Computed values

Q: What does PBEsol give for monoclinic ZnCdSi$_{2}$O$_{6}$ (Cm)?
A: The average electron effective mass is 0.31 m_0.

Q: What does vdW-DF-cx give for monoclinic LiLa$_{2}$TaO$_{6}$ (P2$_{1}$/c) (remark: doubtful)?
A: The average electron effective mass is 2.16 m_0.

Task: estimate the r2SCAN+rVV10 result for monoclinic Be$_{2}$BrCl$_{3}$ (Cm).
Answer: average electron effective mass 0.60 m_0

Task: estimate the LDA result for monoclinic InAlSbP (Cm).
Answer: average electron effective mass 0.08 m_0

Task: estimate the r2SCAN+D3(BJ) result for monoclinic In$_{2}$Al$_{2}$As$_{2}$SbP (Pm).
Answer: average electron effective mass 0.08 m_0

Q: What does PBEsol give for monoclinic In$_{4}$GaAlN$_{6}$ (Cm)?
A: The average electron effective mass is 0.08 m_0.

Task: estimate the r²SCAN result for monoclinic Li$_{4}$Cd$_{2}$SnGeS$_{8}$ (Pm).
Answer: average electron effective mass 0.30 m_0

Task: estimate the LDA+U result for CaPbHfTiO6 (I-4) (remark: doubtful).
Answer: average electron effective mass 1.06 m_0

Task: estimate the AM05 result for rhombohedral InGa$_{2}$AlO$_{6}$ (R3).
Answer: average electron effective mass 0.23 m_0

Q: What does LDA give for a sheet of monoclinic YCl$_{3}$ (yttrium chloride) (C2/m) (N = 2 layers) (remark: doubtful)?
A: The average electron effective mass is 1.58 m_0.

Q: What does r²SCAN give for corundum-type cobalt(III) oxide (remark: doubtful)?
A: The average electron effective mass is 2.99 m_0.

Task: estimate the PBEsol result for Cs2AgVO4 (Cmc21).
Answer: average electron effective mass 0.59 m_0

Q: What does LDA give for monoclinic GaAl$_{5}$As$_{5}$P (Pm)?
A: The average electron effective mass is 0.32 m_0.

Q: What does PBE give for monoclinic GeSiS$_{2}$O$_{2}$ (C2)?
A: The average electron effective mass is 0.82 m_0.

Task: estimate the r2SCAN+D3(BJ) result for triclinic In$_{6}$Al$_{4}$As$_{8}$SbP (P1).
Answer: average electron effective mass 0.07 m_0

Task: estimate the PBEsol result for rhombohedral Ca$_{2}$MgP$_{2}$O$_{8}$ (R-3m).
Answer: average electron effective mass 0.46 m_0